DFT results

Within r2SCAN with half a core hole, an O atom (neighbours Zn at 2.02 Å (which has 5 O), Zn at 2.03 Å (5 O), In at 2.11 Å (5 O), In at 2.26 Å (6 O)) in non-crystalline In–Ga–Zn oxide with [In]:[Ga]:[Zn] = 4:1:1 (quenched structure 7, no defects, broadening of 1 eV, energy axis shifted so the ZnO peak matches experiment) (remark: not checked against measurements; a learned potential made the glass) is found to have an absolute height of the 1st of 4 peaks in the oxygen K-edge absorption spectrum of 1.04 Mb, an oxygen K-edge photoabsorption cross section at peak 2 of 4 of 0.88 Mb, a maximum cross-section of the 3rd of 4 peaks in the O K-edge absorption spectrum of 0.93 Mb and an O K-edge XAS intensity at the top of peak 4 of 4 (as a cross section) of 0.38 Mb. Within r2SCAN with a full core hole, an O atom (neighbours Ga at 1.92 Å (which has 5 O), Zn at 2.07 Å (4 O), In at 2.14 Å (5 O), Zn at 2.22 Å (5 O)) in non-crystalline In–Ga–Zn oxide with [In]:[Ga]:[Zn] = 3:1:2 (quenched structure 6, no defects, broadening of 1 eV, energy axis shifted so the ZnO peak matches experiment) (remark: not checked against measurements; a learned potential made the glass) is found to have an absolute height of the 1st of 3 peaks in the oxygen K-edge absorption spectrum of 1.35 Mb, an oxygen K-edge photoabsorption cross section at peak 2 of 3 of 0.62 Mb and a maximum cross-section of the 3rd of 3 peaks in the O K-edge absorption spectrum of 0.35 Mb. Within r2SCAN with a full core hole, an O atom (neighbours Ga at 1.82 Å (which has 4 O), In at 2.04 Å (6 O), In at 2.13 Å (5 O)) in non-crystalline In–Ga–Zn oxide with [In]:[Ga]:[Zn] = 2:3:1 (quenched structure 4, no defects, broadening of 1 eV, energy axis shifted so the ZnO peak matches experiment) (remark: not checked against measurements; a learned potential made the glass) is found to have an absolute height of the 1st of 2 peaks in the oxygen K-edge absorption spectrum of 1.07 Mb and an oxygen K-edge photoabsorption cross section at peak 2 of 2 of 0.43 Mb. The mean spectrum of 8 random O atoms in In-Zn-O in the amorphous phase (In:Zn at. ratio 5:1) (quenched structure 1, no defects, broadening of 1 eV, energy axis shifted so the ZnO peak matches experiment) was studied in r2SCAN with half a core hole (remark: not checked against measurements; a learned potential made the glass), where its absolute height of the 1st of 2 peaks in the oxygen K-edge absorption spectrum equals 1.07 Mb and its oxygen K-edge photoabsorption cross section at peak 2 of 2 equals 0.89 Mb. Within r2SCAN with a full core hole, an O atom (of a hydroxyl; neighbours Ga at 1.89 Å (which has 4 O), Zn at 2.10 Å (5 O), Zn at 2.21 Å (4 O); H at 0.977 Å; 0.98 Å from the defect) at interstitial H (charge +1; as a hydroxyl; nearest metals Zn at 2.3 Å, Ga at 2.5 Å, Ga at 2.6 Å, Zn at 2.7 Å and Ga at 3.1 Å) in non-crystalline In–Ga–Zn oxide with [In]:[Ga]:[Zn] = 1:3:6 (1 eV broadening, energies calibrated against the measured ZnO peak) (remark: not checked against measurements; a learned potential made the glass) is found to have an O K-edge peak absorption cross section (single peak) of 1.60 Mb. An O atom (neighbours Ga at 1.86 Å (which has 4 O), Zn at 2.00 Å (4 O), Zn at 2.04 Å (5 O), Zn at 2.09 Å (5 O)) in amorphous In-Ga-Zn oxide (In:Ga:Zn = 1:1:2) (defect-free, quenched sample 6, 1 eV broadening, energy scale calibrated to ZnO's measured peak) was studied in r2SCAN with half a core hole (remark: not checked against measurements; a learned potential made the glass), where its O K-edge peak absorption cross section (single peak) equals 1.26 Mb. An O atom (neighbours Ga at 1.84 Å (which has 4 O), Ga at 1.87 Å (4 O), Ga at 1.93 Å (5 O)) in amorphous Ga-Zn oxide (Ga:Zn = 5:1) (defect-free, quenched sample 2, 1 eV broadening, energy scale calibrated to ZnO's measured peak) was studied in r2SCAN with a full core hole (remark: not checked against measurements; a learned potential made the glass), where its absolute height of the 1st of 3 peaks in the oxygen K-edge absorption spectrum equals 1.07 Mb, its oxygen K-edge photoabsorption cross section at peak 2 of 3 equals 0.85 Mb and its maximum cross-section of the 3rd of 3 peaks in the O K-edge absorption spectrum equals 0.44 Mb. Within r2SCAN with a full core hole, an O atom (neighbours Ga at 1.86 Å (which has 4 O), Ga at 2.04 Å (5 O), Zn at 2.14 Å (5 O), In at 2.41 Å (6 O); 2.33 Å from the defect) at an O vacancy (charge +2; the missing O was bonded to 2 Ga and 1 Zn; nearest metals Ga at 2.0 Å, Zn at 2.2 Å, Ga at 2.2 Å, Ga at 2.9 Å and Ga at 2.9 Å) in non-crystalline In–Ga–Zn oxide with [In]:[Ga]:[Zn] = 1:3:2 (1 eV broadening, energies calibrated against the measured ZnO peak) (remark: not checked against measurements; a learned potential made the glass) is found to have an absolute height of the 1st of 2 peaks in the oxygen K-edge absorption spectrum of 1.25 Mb and an oxygen K-edge photoabsorption cross section at peak 2 of 2 of 0.72 Mb.